C2 Ca1 Co1 Ru1 (I-4m2); DFT (r2SCAN); average net Bader charge per Ca atom 1.43 e; average net Bader charge per Co atom 0.38 e; average net Bader charge per Ru atom 0.38 e; average net Bader charge per C atom -1.09 e
S3 Se1 Sn3 (Cmcm); r²SCAN+rVV10; average net Bader charge per Sn atom 1.21 e; average net Bader charge per Se atom -0.73 e; average net Bader charge per S atom -0.96 e
Ca6SbO8 (Fm-3m); DFT (r2SCAN); average net Bader charge per Ca atom 1.55 e; average net Bader charge per Sb atom 2.36 e; average net Bader charge per O atom -1.46 e
Ag4 Ca2 Sr3 (C2/m); DFT (r2SCAN); average net Bader charge per Sr atom 1.27 e; average net Bader charge per Ca atom 1.19 e; average net Bader charge per Ag atom -1.55 e
Ag1 Cl7 Cs1 Pb2 (I-4m2); r²SCAN+rVV10; average net Bader charge per Cs atom 0.89 e; average net Bader charge per Ag atom 0.69 e; average net Bader charge per Pb atom 1.40 e; average net Bader charge per Cl atom -0.62 e
Se6 Sr1 Y4 (Cmcm); r²SCAN+rVV10; average net Bader charge per Sr atom 1.53 e; average net Bader charge per Y atom 1.82 e; average net Bader charge per Se atom -1.47 e
La3 Pd2 Pt7 (R-3m); DFT (r2SCAN); average net Bader charge per La atom 1.63 e; average net Bader charge per Pd atom -0.24 e; average net Bader charge per Pt atom -0.63 e
Ni6 Si1 Sn1 (P4/mmm); DFT (r2SCAN); average net Bader charge per Ni atom -0.17 e; average net Bader charge per Sn atom 0.59 e; average net Bader charge per Si atom 0.45 e
Ca1 Co9 Si4 (I4/mcm); DFT (r2SCAN); average net Bader charge per Ca atom 1.42 e; average net Bader charge per Co atom -0.24 e; average net Bader charge per Si atom 0.19 e
La7SbBr12 (R-3); r²SCAN+rVV10; average net Bader charge per La atom 1.60 e; average net Bader charge per Sb atom -2.04 e; average net Bader charge per Br atom -0.76 e
K2 Pa2 Se6 U1 (C2/m); r²SCAN+rVV10; average net Bader charge per K atom 0.81 e; average net Bader charge per Pa atom 1.99 e; average net Bader charge per U atom 1.83 e; average net Bader charge per Se atom -1.24 e
O6 Pd2 Sr3 (C2/c); DFT (r2SCAN); average net Bader charge per Sr atom 1.60 e; average net Bader charge per Pd atom 1.08 e; average net Bader charge per O atom -1.16 e
As8 Cu1 Pt3 (R-3); DFT (r2SCAN); average net Bader charge per Pt atom -0.36 e; average net Bader charge per Cu atom 0.22 e; average net Bader charge per As atom 0.11 e
Al1 Ba1 Zn1 (Cmcm); r²SCAN+rVV10; average net Bader charge per Ba atom 1.02 e; average net Bader charge per Zn atom -1.63 e; average net Bader charge per Al atom 0.60 e
Ca1 In2 Sb1 (P4/mmm); r²SCAN+rVV10; average net Bader charge per Ca atom 1.35 e; average net Bader charge per In atom -0.14 e; average net Bader charge per Sb atom -1.06 e
Pd3AgZn12 (P4/mmm); DFT (r2SCAN); average net Bader charge per Pd atom -0.65 e; average net Bader charge per Ag atom -0.37 e; average net Bader charge per Zn atom 0.19 e